According to HSE06, Be incorporated on the Al sublattice neighboring Li incorporated on the Al sublattice in AlN (charge -1, spin 1, about C1 symmetry, nucleus: Al with 4 N at 1.88 to 1.89 Å, 1.89 Å from the atom with the most spin) (remark: the isotropic part lacks core polarization) has a smallest-magnitude principal value of the ²⁷Al hyperfine tensor of -13.7 MHz, an intermediate-magnitude principal value of the ²⁷Al hyperfine tensor of -15.3 MHz and a ²⁷Al principal hyperfine constant Aii (largest in magnitude) of -15.7 MHz. At the HSE06 level, N on O's site next to N on O's site in θ-Al2O3 (C2/m) (charge +1, spin 1/2, on the O site with 3 Al at a mean 1.79 Å and the O site with 3 Al at a mean 1.79 Å, about C2h symmetry, nucleus: Al with 3 O at 1.73 to 1.76 Å and 1 N at 1.99 Å, 1.99 Å from the atom with the most spin, mean of 4 alike) (remark: this charge is never the stable one; the isotropic part lacks core polarization) shows a smallest-magnitude principal value of the ²⁷Al hyperfine tensor of 39.0 MHz, an intermediate-magnitude principal value of the ²⁷Al hyperfine tensor of 39.6 MHz and a ²⁷Al principal hyperfine constant Aii (largest in magnitude) of 61.7 MHz.